DFT results

Crystal & System & Functional & Remark & Quadrupole coupling C_Q of ⁶⁷Zn [MHz] & Field-gradient asymmetry η \\
\hline
amorphous InGaZnO$_4$ with a low mass density of 5.53 g cm⁻³ & Zn atom (bonded to 4 O at 1.91 to 2.03 Å) (the lower in coupling of 2 such), melt-quench model no. 1, without defects & r²SCAN & such values missed their lab check; a learned potential made the glass & -21.8 & 0.43 \\